First-principles data

With r2SCAN, we obtain for an O atom (bonded to 1 In and 2 Ga; 3.08 Å from the defect) at an O vacancy (charge 0; the missing O was bonded to 1 In, 1 Ga and 1 Zn; nearest metals In at 1.7 Å, Zn at 2.0 Å, Ga at 2.1 Å, Zn at 2.8 Å and Ga at 3.1 Å) in amorphous InGaZnO4 (cooled at 3 K/ps) (remark: such values missed their lab check; a learned potential made the glass; it may ionize in a larger cell) an oxygen-17 quadrupolar coupling C_Q of 4.57 MHz and a quadrupole asymmetry parameter η of 0.66. Calculations on an O atom (bonded to 2 Ga and 1 Zn; 3.67 Å from the defect) at an O vacancy holding one H (charge -1; as H on metal; the missing O was bonded to 3 Ga; nearest metals Ga at 1.3 Å, Ga at 2.0 Å, Ga at 2.4 Å, Ga at 3.0 Å and Ga at 3.5 Å) in amorphous Ga-Zn oxide (Ga:Zn = 5:1) with HSE06 on r2SCAN geometries (remark: such values missed their lab check; a learned potential made the glass; metals trap two of the electrons, and in HSE06 such forms are almost never as stable as charge +1) yield an oxygen-17 quadrupolar coupling C_Q of 5.23 MHz. Calculations on an O atom (bonded to 2 In and 2 Zn at 1.91 to 2.30 Å) in amorphous mixed oxide of indium, gallium and zinc in the atomic proportions 1:1:2 (non-defective cell, melt-quench realization 6) with LAK on r2SCAN geometries (remark: such values missed their lab check; a learned potential made the glass) yield an oxygen-17 quadrupolar coupling C_Q of -1.88 MHz. With LAK on r2SCAN geometries, we obtain for an O atom (bonded to 1 In and 2 Ga at 1.82 to 2.21 Å) in amorphous mixed oxide of indium, gallium and zinc in the atomic proportions 2:1:1 (non-defective cell, melt-quench realization 1) (remark: such values missed their lab check; a learned potential made the glass) an oxygen-17 quadrupolar coupling C_Q of 4.90 MHz.